First-principles data

Calculations on Nb3Al8 (C2/m, No. 12) with vdW-DF2 (remark: doubtful: it includes the strain energy of another functional's geometry) yield a formation energy of -0.30 eV/atom.

With SevenNet-0 (machine-learned potential), we obtain for V9Ir(010) (C2/m, No. 12) (4.2 Å thick layer) a surface energy γ of 2.91 J m-2.

Calculations on HfSnPt2Se8 (P2/m, No. 10) with HSE06+SOC yield a calculated largest eigenvalue gap in the neighborhood of the Fermi level of 0.823 eV and a calculated gap between the highest occupied and lowest unoccupied levels of 0.823 eV.

Calculations on an aluminum-for-zinc substitution (Al_{Zn}) (site 1 of 4) in Cd4Zn4S7Te (Pm, No. 6) (substituted fraction x = 1/8) with HSE06 yield a calculated largest eigenvalue gap in the neighborhood of the Fermi level of 1.151 eV and a calculated gap between the highest occupied and lowest unoccupied levels of 0.000 eV.

Calculations on Ca2AlGa3B4O14 (R3, No. 146) with r2SCAN yield a crystallographic density D_x of 2.964 g/cm³, a ⟨d_NN⟩ of 1.545 angstrom, a lattice parameter a of 4.873 angstrom, a lattice parameter c of 47.70 angstrom, a mean bond length at the Al site for 4-fold coordination of 1.754 angstrom and a mean bond length at the Ga site for 4-fold coordination of 1.838 angstrom.

Calculations on Se substituting for Al (site 1 of 2) in SrAl4O7 (C2/c) (1 in 8) with r2SCAN+D3(BJ)-ATM yield a calculated gap between the highest occupied and lowest unoccupied levels of 1.062 eV.

Calculations on La2Pd4InAl(10-10) (P-3m1, No. 164) (3.9 Å thick layer) with PBEsol yield an electronic DOS in a window of about ±0.2 eV centered on the Fermi energy of 0.746 states/eV per atom.

With PBEsol, we obtain for Ti4Ga5Sn (P4/m, No. 83) (remark: without LO-TO splitting) a top zone-centre optical mode of 279 cm⁻¹.

Calculations on CuMnBiSe3(100) (P21/m, No. 11) (15.1 Å thick layer) with HLE16 (remark: not the ground state) yield a net magnetization of 0.83 Bohr magnetons per atom.

With PBEsol, we obtain for Sc5SnBi4(110) (I4/m, No. 87) (6.6 Å thick layer) an electronic DOS in a window of about ±0.2 eV centered on the Fermi energy of 0.609 states/eV per atom.

With EV93, we obtain for a vanadium-for-silicon substitution (site 2 of 2) in coesite (SiO2) (substituted fraction x = 1/8) a calculated gap between the highest occupied and lowest unoccupied levels of 0.376 eV.

With r2SCAN+SOC, we obtain for a tin-for-arsenic substitution (Sn_{As}) in SrRh6GeAs3 (P-6m2, No. 187) (substituted fraction x = 1/9) (remark: doubtful: it includes the strain energy of another functional's geometry) an energy of substitution of 0.58 eV.

With optB88-vdW, we obtain for MgFe4Sn6(001) (I-42m, No. 121) (9.5 Å thick layer) a net magnetization of 0.79 Bohr magnetons per atom.

Calculations on a neutral missing selenium atom (v_{Se}) (site 5 of 6) in Na2In2GeSe6 (Cc, No. 9) (44-atom cell, chemical potentials of the pure elements) with BEEF-vdW (remark: doubtful: it includes the strain energy of another functional's geometry) yield a formation energy of 2.01 eV.

With HSE06, we obtain for an yttrium-for-barium substitution (Y_{Ba}) in Rb2BaO2 (C2/m, No. 12) (substituted fraction x = 1/7) a calculated largest eigenvalue gap in the neighborhood of the Fermi level of 0.451 eV and a calculated gap between the highest occupied and lowest unoccupied levels of 0.000 eV.

With HSE06, we obtain for the (100) surface of AgCd2GaSe4 (I-42m) (6.0 Å film) a ⟨d_NN⟩ of 2.435 angstrom, a film thickness t from the outermost nuclear positions of 6.239 angstrom and a separation of the closest pair of atoms of 2.335 angstrom.